Sc4BP2 in I4/mmm was studied in PET-OMAD-S (machine-learned potential), where its stiffness matrix element C44 equals 41.60 GPa, its Poisson's ratio (Voigt–Reuss–Hill average) equals 0.248, its longitudinal acoustic velocity (polycrystalline average) equals 6.952 km/s, its polycrystalline transverse sound velocity equals 4.023 km/s and its Debye temperature from elastic wave velocities equals 506.1 K.
KAu3S2 in R-3m was studied in MACE-MPA-0 (machine-learned potential), where its stiffness matrix element C44 equals 8.68 GPa, its Poisson's ratio (Voigt–Reuss–Hill average) equals 0.384, its longitudinal acoustic velocity (polycrystalline average) equals 2.722 km/s, its polycrystalline transverse sound velocity equals 1.180 km/s and its Debye temperature from elastic wave velocities equals 140.1 K.
Within PET-MAD-S 1.6 (machine-learned potential), Ta2AuAl in I4/mmm is found to have a stiffness matrix element C44 of 99.73 GPa and a Poisson's ratio (Voigt–Reuss–Hill average) of 0.365.
Zr2AlO in P63/mmc was studied in MACE-MPA-0 (machine-learned potential) (remark: doubtful: it relaxed to a cell whose proportions differ from the given one's by over 8%), where its stiffness matrix element C44 equals 89.34 GPa, its Poisson's ratio (Voigt–Reuss–Hill average) equals 0.311, its longitudinal acoustic velocity (polycrystalline average) equals 6.243 km/s, its polycrystalline transverse sound velocity equals 3.267 km/s and its Debye temperature from elastic wave velocities equals 427.4 K.
Within MACE-MPA-0 (machine-learned potential), SrCd6Zn4 in P-6m2 is found to have a stiffness matrix element C44 of 15.99 GPa, a Poisson's ratio (Voigt–Reuss–Hill average) of 0.349, a longitudinal acoustic velocity (polycrystalline average) of 2.941 km/s, a polycrystalline transverse sound velocity of 1.415 km/s and a Debye temperature from elastic wave velocities of 169.2 K.
Within MACE-MPA-0 (machine-learned potential), LaNiSn in P-62m is found to have a stiffness matrix element C44 of 48.16 GPa, a Poisson's ratio (Voigt–Reuss–Hill average) of 0.297, a longitudinal acoustic velocity (polycrystalline average) of 3.868 km/s, a polycrystalline transverse sound velocity of 2.080 km/s and a Debye temperature from elastic wave velocities of 245.8 K.
Within PET-OMat-S (machine-learned potential), La4MgIn3 in R-3m is found to have a stiffness matrix element C44 of 15.26 GPa, a Poisson's ratio (Voigt–Reuss–Hill average) of 0.319, a longitudinal acoustic velocity (polycrystalline average) of 3.272 km/s, a polycrystalline transverse sound velocity of 1.686 km/s and a Debye temperature from elastic wave velocities of 178.7 K.
Within PET-OMat-S (machine-learned potential), In2S2Se in I41md is found to have a stiffness matrix element C44 of 0.97 GPa and a Poisson's ratio (Voigt–Reuss–Hill average) of 0.398.
Within PET-OMat-S (machine-learned potential), Pt2ZnPb2 in P-3m1 is found to have a stiffness matrix element C44 of 10.14 GPa, a Poisson's ratio (Voigt–Reuss–Hill average) of 0.365, a longitudinal acoustic velocity (polycrystalline average) of 2.369 km/s, a polycrystalline transverse sound velocity of 1.093 km/s and a Debye temperature from elastic wave velocities of 129.2 K.
tetragonal LiYO2 in I41/amd was studied in MACE-MPA-0 (machine-learned potential), where its stiffness matrix element C44 equals 57.15 GPa and its Poisson's ratio (Voigt–Reuss–Hill average) equals 0.370.
Within PBEsol, V2FeGaN in P4/mmm (remark: doubtful: the cell is unstable against strain in DFT) is found to have a stiffness matrix element C44 of 103.7 GPa, a Poisson's ratio (Voigt–Reuss–Hill average) of 0.308, a longitudinal acoustic velocity (polycrystalline average) of 7.058 km/s, a polycrystalline transverse sound velocity of 3.718 km/s and a Debye temperature from elastic wave velocities of 552.1 K.
Within MACE-MPA-0 (machine-learned potential), Sr2AuO2I in R-3m is found to have a stiffness matrix element C44 of 11.11 GPa, a Poisson's ratio (Voigt–Reuss–Hill average) of 0.336, a longitudinal acoustic velocity (polycrystalline average) of 3.222 km/s, a polycrystalline transverse sound velocity of 1.602 km/s and a Debye temperature from elastic wave velocities of 181.7 K.
Within MACE-MPA-0 (machine-learned potential), Mn2Al in I4/mmm is found to have a stiffness matrix element C44 of 125.5 GPa, a Poisson's ratio (Voigt–Reuss–Hill average) of 0.263, a longitudinal acoustic velocity (polycrystalline average) of 6.372 km/s, a polycrystalline transverse sound velocity of 3.616 km/s and a Debye temperature from elastic wave velocities of 527.7 K.
Mg2Mn2S3Se in R3m was studied in PET-OMat-S (machine-learned potential) (remark: not the ground state), where its stiffness matrix element C44 equals 15.35 GPa, its Poisson's ratio (Voigt–Reuss–Hill average) equals 0.353, its longitudinal acoustic velocity (polycrystalline average) equals 5.160 km/s, its polycrystalline transverse sound velocity equals 2.460 km/s and its Debye temperature from elastic wave velocities equals 287.7 K.
TaFe2 in Fd-3m was studied in HSE06, where its stiffness matrix element C44 equals 96.33 GPa, its largest single-site spin moment (m_max) equals 3.098 μB, its Poisson's ratio (Voigt–Reuss–Hill average) equals 0.270, its longitudinal acoustic velocity (polycrystalline average) equals 5.052 km/s, its polycrystalline transverse sound velocity equals 2.837 km/s and its Debye temperature from elastic wave velocities equals 387.4 K.
Sc6Ni2Ga3Sn in I4mm was studied in MACE-MPA-0 (machine-learned potential), where its stiffness matrix element C44 equals 42.94 GPa, its Poisson's ratio (Voigt–Reuss–Hill average) equals 0.344, its longitudinal acoustic velocity (polycrystalline average) equals 4.702 km/s, its polycrystalline transverse sound velocity equals 2.291 km/s and its Debye temperature from elastic wave velocities equals 289.0 K.
RhCo2CuAl4 in R-3m was studied in PET-OMat-S (machine-learned potential), where its stiffness matrix element C44 equals 47.30 GPa, its Poisson's ratio (Voigt–Reuss–Hill average) equals 0.346, its longitudinal acoustic velocity (polycrystalline average) equals 5.963 km/s, its polycrystalline transverse sound velocity equals 2.891 km/s and its Debye temperature from elastic wave velocities equals 416.2 K.
Within PBEsol, CdGaAsSe in R3m (with the lattice vectors of CdGaSbSe) is found to have a stiffness matrix element C44 of 22.37 GPa, a Poisson's ratio (Voigt–Reuss–Hill average) of 0.200, a longitudinal acoustic velocity (polycrystalline average) of 3.634 km/s, a polycrystalline transverse sound velocity of 2.226 km/s and a Debye temperature from elastic wave velocities of 239.9 K.
Sn2TiS6 in P-31m was studied in optPBE-vdW, where its stiffness matrix element C44 equals 6.47 GPa and its Poisson's ratio (Voigt–Reuss–Hill average) equals 0.267.
Within PET-MAD-S 1.6 (machine-learned potential), Pb3CdS4 in P4/mmm is found to have a stiffness matrix element C44 of 16.77 GPa, a Poisson's ratio (Voigt–Reuss–Hill average) of 0.295, a longitudinal acoustic velocity (polycrystalline average) of 3.632 km/s, a polycrystalline transverse sound velocity of 1.957 km/s and a Debye temperature from elastic wave velocities of 221.6 K.
Ba2Sc2O5 in P4/mmm was studied in rigid-ion Morse (force field), where its stiffness matrix element C44 equals 41.50 GPa and its Poisson's ratio (Voigt–Reuss–Hill average) equals 0.310.
Within MACE-MPA-0 (machine-learned potential), ScNb4Fe5 in P4/mmm is found to have a stiffness matrix element C44 of 61.32 GPa, a Poisson's ratio (Voigt–Reuss–Hill average) of 0.322, a longitudinal acoustic velocity (polycrystalline average) of 5.536 km/s, a polycrystalline transverse sound velocity of 2.838 km/s and a Debye temperature from elastic wave velocities of 386.9 K.
Ce2S2Te in P-3m1 was studied in PBEsol, where its stiffness matrix element C44 equals 38.99 GPa, its largest single-site spin moment (m_max) equals 0.914 μB, its Poisson's ratio (Voigt–Reuss–Hill average) equals 0.293, its longitudinal acoustic velocity (polycrystalline average) equals 4.027 km/s, its polycrystalline transverse sound velocity equals 2.179 km/s and its Debye temperature from elastic wave velocities equals 240.9 K.
Within PET-OMAD-S (machine-learned potential), Mg3Zn5S6Te2 in P3m1 is found to have a stiffness matrix element C44 of 16.90 GPa, a Poisson's ratio (Voigt–Reuss–Hill average) of 0.338, a longitudinal acoustic velocity (polycrystalline average) of 4.716 km/s, a polycrystalline transverse sound velocity of 2.335 km/s and a Debye temperature from elastic wave velocities of 275.9 K.
Hf2GaN in R-3m was studied in MACE-MPA-0 (machine-learned potential), where its stiffness matrix element C44 equals 58.35 GPa, its Poisson's ratio (Voigt–Reuss–Hill average) equals 0.314, its longitudinal acoustic velocity (polycrystalline average) equals 4.353 km/s, its polycrystalline transverse sound velocity equals 2.265 km/s and its Debye temperature from elastic wave velocities equals 303.0 K.
Experimentally, Co3B (Pnma) has a Debye temperature of 345 K (calorimetric, low-temperature specific heat). Experimentally, Co3B (amorphous) has a Poisson's ratio of 0.34 (293 K). Within MACE-MPA-0 (machine-learned potential), Co3B in I-42m is found to have a stiffness matrix element C44 of 104.3 GPa, a Poisson's ratio (Voigt–Reuss–Hill average) of 0.320, a longitudinal acoustic velocity (polycrystalline average) of 6.729 km/s, a polycrystalline transverse sound velocity of 3.463 km/s and a Debye temperature from elastic wave velocities of 548.6 K.
LiZrRhGe in F-43m was studied in LDA, where its stiffness matrix element C44 equals 102.9 GPa, its Poisson's ratio (Voigt–Reuss–Hill average) equals 0.299, its longitudinal acoustic velocity (polycrystalline average) equals 5.726 km/s, its polycrystalline transverse sound velocity equals 3.066 km/s and its Debye temperature from elastic wave velocities equals 417.9 K.
Within SevenNet-l3i5 (machine-learned potential), CaAgSe2 in P4/mmm is found to have a stiffness matrix element C44 of 9.22 GPa and a Poisson's ratio (Voigt–Reuss–Hill average) of 0.352.
WIr2Ga in P4/mmm was studied in MACE-MPA-0 (machine-learned potential), where its stiffness matrix element C44 equals 115.6 GPa, its Poisson's ratio (Voigt–Reuss–Hill average) equals 0.319, its longitudinal acoustic velocity (polycrystalline average) equals 4.936 km/s, its polycrystalline transverse sound velocity equals 2.546 km/s and its Debye temperature from elastic wave velocities equals 347.1 K.
BaCuBi in P63/mmc was studied in MACE-MPA-0 (machine-learned potential), where its stiffness matrix element C44 equals 23.80 GPa, its Poisson's ratio (Voigt–Reuss–Hill average) equals 0.245, its longitudinal acoustic velocity (polycrystalline average) equals 3.090 km/s, its polycrystalline transverse sound velocity equals 1.796 km/s and its Debye temperature from elastic wave velocities equals 189.0 K.
SnB2Te4 in I422 was studied in PET-OMat-S (machine-learned potential), where its stiffness matrix element C44 equals 5.37 GPa, its Poisson's ratio (Voigt–Reuss–Hill average) equals 0.350, its longitudinal acoustic velocity (polycrystalline average) equals 3.047 km/s, its polycrystalline transverse sound velocity equals 1.462 km/s and its Debye temperature from elastic wave velocities equals 162.4 K.
TaSi6C3Ge4 in R3m was studied in PET-MAD-S 1.6 (machine-learned potential), where its stiffness matrix element C44 equals 48.95 GPa, its Poisson's ratio (Voigt–Reuss–Hill average) equals 0.288, its longitudinal acoustic velocity (polycrystalline average) equals 6.259 km/s, its polycrystalline transverse sound velocity equals 3.417 km/s and its Debye temperature from elastic wave velocities equals 444.9 K.